crystal; case; method; remark; segregation energy from the film center, negative if favorable [eV per Nd]
unsupported (-111) nanosheet comprising 6 cationic layers of m-Hf0.5Zr0.5O2 (P21/c); Hf and Zr in alternate planes, bare, doped with 2 Nd for Hf and 1 O vacancy per 44 Å² cell, dopants in the second cation layer; LDA on r2SCAN+rVV10 geometries; "the same calculation in r2SCAN+rVV10 missed its lab check; includes a move of the O vacancy to the surface"; -0.554
free-standing (101)-oriented anatase TiO2 film (I41/amd, 6 cation layers thick); 2×1 cell, bare, doped with 2 Nd for Ti and 1 O vacancy per 39 Å² cell, dopants in the outermost cation layer; one-shot HSE06 on r2SCAN+rVV10 orbitals and geometries; the same calculation in r2SCAN+rVV10 missed its lab check; -0.219
isolated slab with 6 metal-atom layers built from bulk ferroelectric Pca21 ZrO2 in the (100) orientation; polar axis c, 1×2 cell, bare, doped with 2 Nd for Zr and 1 O vacancy per 51 Å² cell, dopants in the second cation layer; one-shot HSE06 on r2SCAN+rVV10 orbitals and geometries; "the same calculation in r2SCAN+rVV10 missed its lab check; the doped film is only metastable with the dopants in the middle"; -0.070